Simulation summary

Crystal	Case	Theory	Remark	Result
amorphous Al2O3 on amorphous InGa3Zn2O8	O vacancy with added 2 H (charge +4; 0.4 Å into the amorphous Al2O3 from the interface; nearest its centre are H at 2.1 Å, Ga at 2.3 Å and O at 2.4 Å) in a stack	PBEsol on HSE06 geometries	atoms' shifts narrowly missed their lab check; one small model of the interface; includes a wider rearrangement of the stack; an unsure alignment; the passivant doesn't stay bonded at the defect	initial-state Al 2p binding-energy shift caused by the defect (one atom 3.6 Å from the defect's centre) 0.91 eV; initial-state Zn 2p binding-energy shift caused by the defect (one atom 4.0 Å from the defect's centre) 0.72 eV; initial-state Al 2p binding-energy shift caused by the defect (one atom 4.1 Å from the defect's centre) -0.22 eV; initial-state Al 2p binding-energy shift caused by the defect (one atom 4.2 Å from the defect's centre) 1.07 eV; initial-state Ga 2p binding-energy shift caused by the defect (one atom 4.4 Å from the defect's centre) 0.63 eV; initial-state O 1s binding-energy shift caused by the defect (one atom 4.6 Å from the defect's centre) 0.96 eV
amorphous Al2O3 layer on a bixbyite-structured In2O3(001) substrate	W on In's site with added H (charge +4; at the interface; nearest its centre are O at 0.9 Å, H at 1.5 Å and W at 1.5 Å) in a stack	PBEsol on HSE06 geometries	atoms' shifts narrowly missed their lab check; one small model of the interface; includes a wider rearrangement of the stack	initial-state Al 2p binding-energy shift caused by the defect (one atom 3.7 Å from the defect's centre) 1.06 eV; initial-state O 1s binding-energy shift caused by the defect (one atom 3.8 Å from the defect's centre, the 3rd highest in value of 3 sorts there) 0.72 eV; initial-state O 1s binding-energy shift caused by the defect (one atom 3.8 Å from the defect's centre, the 2nd highest in value of 3 sorts there) 1.06 eV; initial-state O 1s binding-energy shift caused by the defect (one atom 3.8 Å from the defect's centre, the highest in value of 3 sorts there) 1.31 eV; initial-state Al 2p binding-energy shift caused by the defect (one atom 4.4 Å from the defect's centre) 0.69 eV
amorphous Al2O3 between W(110) electrodes with 6.2 more O per nm²	Si on Al's site (3.1 Å into the amorphous Al2O3 from the electrode's outer plane; nearest its centre are Si at 0.0 Å, O at 1.6 Å and O at 1.6 Å) in a stack	PBEsol on r2SCAN geometries	atoms' shifts narrowly missed their lab check; one small model of the interface; the stack has a lower, rebuilt form; includes a wider rearrangement of the stack	initial-state Al 2p binding-energy shift caused by the defect (one atom 3.4 Å from the defect's centre) 0.24 eV; initial-state O 1s binding-energy shift caused by the defect (one atom 3.4 Å from the defect's centre, the lower in value of 2 sorts there) 0.05 eV; initial-state O 1s binding-energy shift caused by the defect (one atom 3.4 Å from the defect's centre, the higher in value of 2 sorts there) 0.12 eV; initial-state W 4f binding-energy shift caused by the defect (one atom 3.4 Å from the defect's centre) 0.11 eV